Calculated properties

Q: What does DD-RSH-CAM give for the point defect Li(Al) in Al3InP4 (P-43m) (alloy with ordered site occupancies)?
A: The shortest Li–P separation, defect charge -1 is 2.38 angstrom, the off-center distance of the Li dopant, charge state -1 is 0.08 angstrom, the shortest Li–P separation, defect charge -2 is 2.41 angstrom and the off-center distance of the Li dopant, charge state -2 is 0.01 angstrom.